DFT results

According to LDA, alpha-moly disilicide(1 1 0) surface (9.1-Å-thick slab) has a D(E) averaged from about 0.2 eV below to about 0.2 eV above E<sub>F</sub> of 0.454 states/eV per atom.
According to MS2, Al<sub>3</sub>PbSr<sub>2</sub>Ge<sub>3</sub>H<sub>3</sub> (R3) has an orientationally averaged effective hole mass (harmonic average) of 0.591 m0.
At the RPBE+D3 level, BeK<sub>4</sub>PAs(11-20) surface (R3m) (5.7-Å-thick slab) shows an EA of 1.5 eV.
At the PBE level, ordered AlAs<sub>0.5</sub>P<sub>0.25</sub>Sb<sub>0.25</sub> (Pm) shows a bulk modulus K of 65 GPa.